Simulation summary

formula & symmetry & functional & result \\
\hline
SrAu2In3 & C2/m & r2SCAN & Fermi-level DOS including spin-orbit effects 0.39 per eV per atom \\
Rh4AuAl5 & P4/mmm & r2SCAN & C_abs/V of a small sphere in water (400–700 nm) 22 μm²/μm³; C_abs/V of a small sphere in water (700–1350 nm) 5.8 μm²/μm³ \\
TiCoGe & P-62m & r²SCAN+SOC & cobalt orbital moment m_orb for S ∥ c 0.043 Bohr magnetons; m_orb(Co) for M ∥ a 0.050 Bohr magnetons \\
IrGe & Pnma & r2SCAN & Drude plasma energy ħΩ_p 5.03 eV; Fermi-surface rms average of v_F 5.45 ×10⁵ m/s; figure of merit ρ_0λ 11.4 ×10⁻¹⁶ Ω m²; minimum unscreened plasma frequency 3.60 eV; max. plasma freq. 6.32 eV; best-axis ρλ 7.81 ×10⁻¹⁶ Ω m² \\